DFT results

At the r2SCAN level, Pa2HfSiN2 [I-4m2] (spin polarization neglected) shows a crystallographic density D_x of 12.29 g cm⁻³, a cohesive energy of the solid of 6.99 eV per atom and a density of states at the Fermi level of 0.551 per eV per atom.

According to r2SCAN, InSnTe2 [P4/mmm] has a crystallographic density D_x of 6.48 g cm⁻³, a ΔE vs. competing phases of 60 meV atom⁻¹, a cohesive energy of the solid of 2.86 eV per atom and a density of states at the Fermi level of 0.44 per eV per atom.

According to r2SCAN+rVV10, Sc2Ti5B8C3 [P-3m1] has a crystallographic density D_x of 4.38 g cm⁻³, a ΔE vs. competing phases of 3 meV atom⁻¹, a cohesive energy of the solid of 6.94 eV per atom and a density of states at the Fermi level of 0.20 per eV per atom.

According to r2SCAN, Hf4Ir2In5 [P2/m] has a crystallographic density D_x of 12.07 g cm⁻³, a ΔE vs. competing phases of 29 meV atom⁻¹, a cohesive energy of the solid of 5.24 eV per atom and a density of states at the Fermi level of 0.35 per eV per atom.

At the r2SCAN level, V16Zn5Ga3C6 [P-6m2] shows a crystallographic density D_x of 6.39 g cm⁻³, a cohesive energy of the solid of 4.88 eV per atom and a density of states at the Fermi level of 0.655 per eV per atom.

According to r2SCAN, Ca2TbMgMn3As3O3 [P4/nmm] has a crystallographic density D_x of 5.32 g cm⁻³ and a ΔE vs. competing phases of 98 meV atom⁻¹.

At the r2SCAN level, Th6In2O [Fm-3m] shows a crystallographic density D_x of 10.85 g cm⁻³, a ΔE vs. competing phases of 202 meV atom⁻¹, a cohesive energy of the solid of 5.50 eV per atom and a density of states at the Fermi level of 1.36 per eV per atom.

At the PBEsol level, WNiP [P-62m] shows a crystallographic density D_x of 12.55 g cm⁻³, a ΔE vs. competing phases of 2 meV atom⁻¹ and a density of states at the Fermi level of 0.78 per eV per atom.

According to r2SCAN, InZr2SbTe2 [P-4m2] has a crystallographic density D_x of 7.60 g cm⁻³, a ΔE vs. competing phases of 11 meV atom⁻¹, a cohesive energy of the solid of 4.28 eV per atom and a density of states at the Fermi level of 0.16 per eV per atom.

At the r2SCAN level, Ba(BF4)2 [P-4n2] shows a crystallographic density D_x of 2.63 g cm⁻³, a ΔE vs. competing phases of 58 meV atom⁻¹ and a cohesive energy of the solid of 5.39 eV per atom.

At the r2SCAN level, HfNF [P21/c] shows a crystallographic density D_x of 9.49 g cm⁻³, a ΔE vs. competing phases of -53 meV atom⁻¹ and a cohesive energy of the solid of 6.89 eV per atom.

At the r2SCAN level, ditantalum silicide (Ta2Si) [P6222] shows a crystallographic density D_x of 13.49 g cm⁻³, a ΔE vs. competing phases of 6 meV atom⁻¹, a cohesive energy of the solid of 7.47 eV per atom and a density of states at the Fermi level of 0.56 per eV per atom. When Ta2Si (C16, I4/mcm) is measured, the density is 13.5 g/cm³.